Calculated properties

Task: estimate the PBEsol ΔSCF on r2SCAN+rVV10 geometries result for a C atom (in C6H17N3Zr; bonded to 3 H and N; one of 5 alike) of the adsorbed product of the step O-Zr(NMe2)3* + H → O-Zr(NMe2)2(NMeCH2)* + H2 (earlier: Zr(NMe2)4 binds at O-H and loses NMe2 as HNMe2) on α-cristobalite SiO2(101) with 4.9 single silanols per nm² (coverage 0.61 per nm²) (remark: not checked against measurements; the product may have lower forms).
Answer: core-level C 1s binding-energy shift (relative to C bonded to 3 H and N in gaseous Zr(NMe2)4, a mean over 8 such atoms) -0.11 eV

Q: What does r2SCAN ΔSCF on r2SCAN+rVV10 geometries give for a C atom (bonded to 3 H and C; one of 3 alike) of intact adsorbed GaEt3 on NH2/H-terminated Si(100)-(2×1) (one of each per dimer, all NH2 on the same side of the dimer row) (0.85 nm⁻² coverage) (remark: not checked against measurements)?
A: The core-level C 1s binding-energy shift (relative to C bonded to 3 H and C in gaseous GaEt3) is -1.85 eV, the initial-state part of the C 1s shift (relative to C bonded to 3 H and C in gaseous GaEt3) is -0.65 eV and the final-state (screening) part of the C 1s shift (relative to C bonded to 3 H and C in gaseous GaEt3) is -1.20 eV.

Q: What does PBEsol ΔSCF on r2SCAN+rVV10 geometries give for a C atom (bonded to H, O and 2 C; C-O 1.42 Å, C-C 1.52 Å) of intact adsorbed Ti(OiPr)4 on clean Cu(111) (0.67 nm⁻² coverage) (remark: not checked against measurements; the hole is probably overscreened in this small cell; a charge-transfer final state, so the main line may lie higher)?
A: The core-level C 1s binding-energy shift (relative to C bonded to H, O and 2 C in gaseous Ti(OiPr)4, after adding the adsorbate-free surface's work function) is 1.02 eV.

Task: estimate the PBEsol ΔSCF on r2SCAN+rVV10 geometries result for a C atom (bonded to 3 H and Si; one of 3 alike) of intact adsorbed SiMe3F on a-HfO2 functionalized with OH at 6.7 groups/nm² (0.84 nm⁻² coverage) (remark: not checked against measurements; one small patch, and a learned potential made the glass).
Answer: core-level C 1s binding-energy shift (relative to C bonded to 3 H and Si in gaseous SiMe3F) -0.92 eV